Task: estimate the rev-vdW-DF2 result for Al(N(CH3)2)(Me-amd) adsorbed on Al/Ir-terminated IrAl(110) (Me-amd: N,N'-dimethylacetamidinate).
Answer: smallest bond length between Al of the adsorbate and Ir of the surface 2.44 Å, minimum Al-Al bond length between adsorbate and surface 2.83 Å, smallest bond length between N of the adsorbate and Al of the surface 2.05 Å, maximum Al-N bond length within the adsorbate 1.94 Å, maximum C-N bond length within the adsorbate 1.48 Å and intramolecular Al–C bond length of the adsorbed species 2.35 Å